First-principles data

Li3As [P63/mmc] by PBE -> ρ 2.468 g/cm³, average nearest-neighbor distance 2.551 Å, unit-cell parameter a 4.368 Å, lattice parameter c 7.797 Å, mean bond length between the As site and its 11 nearest neighbours 2.707 Å; vs lab value: density 2.42 g/cm³ (hexagonal, calculated from crystal structure), a = 4.387, c = 7.81 Å (Na3As type)
TaWMoRu [F-43m], +2% biaxial strain in the (001) plane by PBEsol -> ρ 14.76 g/cm³, average nearest-neighbor distance 2.739 Å, shortest center-to-vertex distance in the Ta coordination polyhedron 2.739 Å, longest Ta bond length in the first coordination shell 2.739 Å, εzz (z normal to the (001) plane) -1.601 %
PdCoSi2Ge2 [R-3m] by PBEsol -> ρ 6.753 g/cm³, average nearest-neighbor distance 2.366 Å, unit-cell parameter a 3.885 Å, lattice parameter c 20.70 Å, mean bond length between the Pd site and its 8 nearest neighbours 2.563 Å
Cd2BVO6 [R3] by PBEsol -> ρ 5.680 g/cm³, average nearest-neighbor distance 1.679 Å, unit-cell parameter a 5.062 Å, lattice parameter c 15.12 Å, mean bond length between the Cd site and its 6 nearest neighbours 2.305 Å
ordered In0.5Ga0.5N [P3m1] by PBE -> ρ 6.346 g/cm³, average nearest-neighbor distance 2.017 Å, unit-cell parameter a 3.398 Å, lattice parameter c 5.562 Å, mean bond length between the N site and its 4 nearest neighbours 2.085 Å
fcc Fe [Fm-3m] by PBE -> ρ 8.704 g/cm³, average nearest-neighbor distance 2.470 Å, unit-cell parameter a 3.493 Å, mean bond length between the Fe site and its 12 nearest neighbours 2.470 Å; vs lab value: density 7.65 g/cm³ (γ, fcc, high-temperature phase), a = 3.647 Å (γ, cF4, high-temperature phase)
PtCoNiSi6 [I4mm] by PBE -> ρ 6.315 g/cm³, average nearest-neighbor distance 2.352 Å, unit-cell parameter a 3.851 Å, lattice parameter c 17.07 Å, mean bond length between the Pt site and its 8 nearest neighbours 2.501 Å
RbO [F-43m] by r2SCAN -> ρ 2.700 g/cm³, average nearest-neighbor distance 2.726 Å, unit-cell parameter a 6.296 Å, shortest Rb–X distance (X any atom) 2.726 Å; vs lab value: RbO (Immm): density 3.8 g/cm³
LiMgSn [P63/mmc] by PBE -> ρ 3.738 g/cm³, average nearest-neighbor distance 2.952 Å, unit-cell parameter a 4.939 Å, lattice parameter c 6.306 Å, mean bond length between the Mg site and its 3 nearest neighbours 2.852 Å
ScNbO4 [Cmmm] by PBE -> ρ 4.605 g/cm³, average nearest-neighbor distance 2.008 Å, unit-cell parameter a 6.708 Å, b lattice parameter 6.921 Å, lattice parameter c 3.136 Å, mean bond length between the Sc site and its 6 nearest neighbours 2.120 Å
InS [I4/mcm] by PBEsol -> ρ 5.048 g/cm³, average nearest-neighbor distance 2.686 Å, unit-cell parameter a 7.685 Å, lattice parameter c 6.544 Å, mean bond length between the S site and its 2 nearest neighbours 2.491 Å; vs lab value: InS (Pnnm): density 5.18 g/cm³
Ga3SbSeTe5 [Cm] by PBE -> ρ 5.560 g/cm³, average nearest-neighbor distance 2.695 Å, unit-cell parameter a 21.38 Å, b lattice parameter 4.051 Å, lattice parameter c 7.269 Å, β angle of the conventional unit cell 96.06 deg
HgY [Fm-3m] by r2SCAN -> ρ 8.397 g/cm³, average nearest-neighbor distance 3.059 Å, unit-cell parameter a 6.118 Å, shortest Hg–X distance (X any atom) 3.059 Å
Cu7MnAs4 [Amm2] by PBE -> ρ 7.573 g/cm³, average nearest-neighbor distance 2.482 Å, unit-cell parameter a 3.846 Å, b lattice parameter 7.651 Å, lattice parameter c 11.92 Å, mean bond length between the As site and its 9 nearest neighbours 2.617 Å
IrPtSi2 [Pmn21] by PBEsol -> ρ 12.73 g/cm³, average nearest-neighbor distance 2.403 Å, unit-cell parameter a 3.542 Å, b lattice parameter 5.424 Å, lattice parameter c 6.024 Å, mean bond length between the Ir site and its 10 nearest neighbours 2.641 Å
GaInNSb [P3m1] by PBE -> ρ 5.924 g/cm³, average nearest-neighbor distance 2.214 Å, unit-cell parameter a 3.941 Å, lattice parameter c 6.674 Å, mean bond length between the N site and its 4 nearest neighbours 2.243 Å